First-principles data

A surface Si atom (bonded to H and 2 Si, and to F of the adsorbate; 0.1 Å above the adsorbate-free surface's top heavy atom; one of 2 alike) beside reacted XeF2 (split into Xe (with no bond to the surface) and 2 × F (on Si)) on Si(100)-(2×1), with one H on each dimer atom (coverage 0.85 per nm²) was studied in PBEsol ΔSCF on r2SCAN+rVV10 geometries (remark: its lab check passed, but had no case like this; other products may be lower), where its core-level Si 2p3/2 binding energy (from the vacuum level of the adsorbate-free surface, calibrated to one measured line) equals 105.20 eV and its core-level Si 2p3/2 binding-energy shift (relative to the substrate's own line) equals 1.20 eV.
A surface Si atom (bonded to 4 O; 4.1 Å below the surface's top heavy atom; one of 6 alike) of amorphous SiO2 with 2.1 OSiMe3 and 2.1 OH per nm² was studied in PBEsol ΔSCF on r2SCAN+rVV10 geometries (remark: its lab check passed, but had no case like this; one small patch, and a learned potential made the glass; the surface is metastable, as it has a lower form), where its core-level Si 2p3/2 binding energy (from the vacuum level, calibrated to one measured line) equals 107.91 eV and its core-level Si 2p3/2 binding-energy shift (relative to the substrate's own line) equals -0.22 eV.